r²SCAN+U run on iron(III) oxide [No. 5] finished: calculated smallest direct gap = 2.26 eV; vs experiment: Fe2O3 (corundum, R-3c): smallest direct gap = 2.58 eV (photoelectrochemical spectral response)
DFT-HSE06 run on TlScTe₂ [No. 166] finished: calculated smallest direct gap = 1.22 eV, crystal density = 6.58 g cm⁻³, formation energy ΔE_cp relative to the most competing phases = -57 meV per atom
DFT-HSE06 run on ScAlSi2O7 [C2] finished: calculated bandgap = 6.6 eV
DFT-r2SCAN run on Cs₂TlSbCl₆ [No. 225] finished: crystal density = 3.69 g cm⁻³, formation energy ΔE_cp relative to the most competing phases = 17 meV per atom, E_coh = 2.98 eV per atom
DFT-r2SCAN run on ScHf₂Fe₆ [No. 141] finished: crystal density = 9.39 g cm⁻³, formation energy ΔE_cp relative to the most competing phases = -1 meV per atom, E_coh = 5.21 eV per atom, DOS at the Fermi level = 0.44 per eV per atom
DFT-r2SCAN run on LiMn₂N₂ [No. 194] finished: average volume per atom = 10 Å3/atom
DFT-r2SCAN run on YAcPtS₃ [No. 63] finished: average volume per atom = 22 Å3/atom
DFT-r2SCAN run on Cu₃Au₃Si [No. 166] finished: modulus of rigidity = 33 GPa, modulus of elasticity in tension = 93 GPa
DFT-PBE run on LaPS [P21/m] finished: E_f = -1.7 eV per atom
DFT-r2SCAN run on ZrFeP [No. 62] finished: average volume per atom = 15 Å3/atom
r²SCAN0 run on K2NiF4-type potassium tetrafluorozincate finished: E_f = -3.0 eV per atom
PBEsol+DMFT at 600 K run on KCu₃PtO₆ [No. 166], double counting: following, kelvin: 600 finished: magnetic-ion contribution to the states at the poorer edge of the DMFT gap (0 if there is no gap or a wide band sets it) = 0.0 %
DFT-r2SCAN run on MgIO₄(IO₃) [No. 5] finished: formation energy ΔE_cp relative to the most competing phases = 128 meV per atom, E_coh = 3.17 eV per atom
DFT-PBE run on FeCrVO7 [Cc] finished: largest local moment = 3.32 μ_B, saturation magnetisation μ_0M_s = 0.00 T, energy advantage of parallel spin alignment over the best alternative arrangement = -43 meV per magnetic atom
r²SCAN+rVV10 run on RbLuSeBr₂ [No. 62] finished: calculated bandgap = 2.6 eV
r²SCANh run on Li₃Al₃Se₄S₂ [No. 33] finished: calculated smallest direct gap = 4.66 eV, crystal density = 3.02 g cm⁻³, formation energy ΔE_cp relative to the most competing phases = 3 meV per atom